Formula	Space group	System	Method	Result
CaSc2Te4	P2/m	-	HSE06 with spin-orbit coupling	calculated band gap Eg 0.54 eV
Zr4C3O	Cmmm	-	isotropic Eliashberg theory in r2SCAN	superconducting transition temperature from isotropic Eliashberg theory 0.6 K
ZnPdF6	R-3	-	BSE on r2SCAN	F K-edge XLD 0.10 Mb; BSE depth of the lowest-energy F K-edge XAS peak below the CBM 3.2 eV
TmAgW2O8	C2/m	temperature: 300, mass of: Ag, mass: 7.0	Boltzmann equation in the hybrid HSE06, with Ag's mass set to 7	average lattice thermal conductivity at 300 K from the Boltzmann transport equation (HSE06, mass of one element changed) 1.81 W m-1 K-1; largest principal value of the HSE06 BTE lattice thermal conductivity tensor at 300 K after mass substitution on one element 2.12 W m-1 K-1; HSE06 Boltzmann-transport lattice thermal conductivity κl along the poorest-conducting direction at 300 K after mass substitution on one element 1.55 W m-1 K-1; κph along the most conductive direction divided by κph along the least conductive at 300 K (Peierls–Boltzmann equation, HSE06, one element's mass artificially changed) 1.36; isotopically pure κ_lat at 300 K (orientational average, phonon BTE, HSE06, mass substitution on one element) 1.82 W m-1 K-1; mean frequency-normalised phonon broadening at 300 K from HSE06 Boltzmann transport with one element's atomic mass artificially changed 4.68 %
(1 0 0)-oriented DyTiFe5Co6 surface	Imm2	-	r2SCAN	surface energy per unit area 2.26 J/m^2
Y2CSe	R-3m	-	HSE06	calculated band gap Eg 0.37 eV
Bi2OS2	P4/nmm	-	r2SCAN+rVV10	E_form -0.79 eV atom⁻¹
cesium telluride	Pnma	-	G0W0@r2SCAN (with r2SCAN's spin-orbit coupling added)	calculated spin-orbit-corrected G0W0 minimum direct gap 3.40 eV; lowest direct bandgap relative to the fundamental bandgap (one-shot GW with spin-orbit interaction) 0.00 eV